First-principles data

ωB97X-D3(BJ) predicts that the gas-phase oxidative addition WCp2 + HBr → WHCp2Br has an activation entropy ΔS‡ at 298 K and 1 bar for the singlet pathway from isolated reactants of -154.2 J/(mol K) and a zero-point energy correction to the activation enthalpy from separated reactants (singlet pathway) of 7.8 kJ mol⁻¹.
ωB97X-D3(BJ) predicts that the gas-phase abstraction Sn(CH3)4 + Cl → Sn(CH2)(CH3)3 + HCl has an entropy of activation at 298 K and 1 bar (doublet pathway, from separated reactants) of -101.7 J/(mol K) and a ZPE correction to the doublet barrier height measured from the isolated reactants of -17.7 kJ mol⁻¹.
ωB97X-D3(BJ) predicts that Pt(CH3)2 + PH3 → PtH(CH3)2(PH2) (gas phase, oxidative addition) has a S(TS) − S(separated reactants) at 298 K and 1 bar on the triplet path of -118.2 J/(mol K) and a ΔZPE‡ relative to separated reactants (triplet path) of -3.0 kJ mol⁻¹.
ωB97X-D3(BJ) gives the addition reaction WO2Cl2 + HBr → WO(OH)BrCl2 in the gas phase an activation entropy ΔS‡ at 298 K and 1 bar for the singlet pathway from isolated reactants of -146.4 J/(mol K) and a zero-point energy correction to the activation enthalpy from separated reactants (singlet pathway) of -0.3 kJ mol⁻¹.
ωB97X-D3(BJ) gives the vapor-phase ligand metathesis of GeH2(CH2CH3)2 with Zn(C2H5)2 giving GeH(CH2CH3)3 and ZnH(C2H5) an activation entropy ΔS‡ at 298 K and 1 bar for the singlet pathway from isolated reactants of -197.5 J/(mol K) and a zero-point energy correction to the activation enthalpy from separated reactants (singlet pathway) of 1.8 kJ mol⁻¹.
ωB97X-D3(BJ) predicts that the gas-phase protolysis Ta((CH3)3CN)(N(CH3)2)3 + (CH3)3CNH2 → Ta((CH3)3CNH)((CH3)3CN)(N(CH3)2)2 + HN(CH3)2 has an activation entropy ΔS‡ at 298 K and 1 bar for the singlet pathway from isolated reactants of -200.1 J/(mol K) and a zero-point energy correction to the activation enthalpy from separated reactants (singlet pathway) of -5.0 kJ mol⁻¹.
ωB97X-D3(BJ) gives the reaction of Sn(CH3)3I with HI to form Sn(CH3)2I2 and CH4 in the gas phase an activation entropy ΔS‡ at 298 K and 1 bar for the singlet pathway from isolated reactants of -150.5 J/(mol K) and a zero-point energy correction to the activation enthalpy from separated reactants (singlet pathway) of 2.4 kJ mol⁻¹.
ωB97X-D3(BJ) gives the gas-phase abstraction Hf(N(CH3)2)4 + CH3 → Hf(CH3NCH2)(N(CH3)2)3 + CH4 an entropy of activation at 298 K and 1 bar (doublet pathway, from separated reactants) of -126.9 J/(mol K) and a ZPE correction to the doublet barrier height measured from the isolated reactants of -2.0 kJ mol⁻¹.
ωB97X-D3(BJ) predicts that the reaction of SnH2(CH3)2 with H2 to form SnH3(CH3) and CH4 in the gas phase has an activation entropy ΔS‡ at 298 K and 1 bar for the singlet pathway from isolated reactants of -111.1 J/(mol K) and a zero-point energy correction to the activation enthalpy from separated reactants (singlet pathway) of 5.9 kJ mol⁻¹.
ωB97X-D3(BJ) predicts that the vapor-phase ligand metathesis of MoBr4 with SiH2I2 giving MoBr3I and SiH2BrI has a S(TS) − S(separated reactants) at 298 K and 1 bar on the triplet path of -177.6 J/(mol K) and a ΔZPE‡ relative to separated reactants (triplet path) of 2.9 kJ mol⁻¹.
ωB97X-D3(BJ) gives the reaction of SnCl2 with HBr to form SnBrCl and HCl in the gas phase an activation entropy ΔS‡ at 298 K and 1 bar for the singlet pathway from isolated reactants of -139.2 J/(mol K) and a zero-point energy correction to the activation enthalpy from separated reactants (singlet pathway) of -2.3 kJ mol⁻¹.
PBE0-D3(BJ) predicts that the gas-phase reaction Si(OMe)4 → SiH(OMe)3 + HCHO (remark: not checked against measurements) has a one-step entropy change on activation at 298 K and 1 bar of -16 J/(mol K).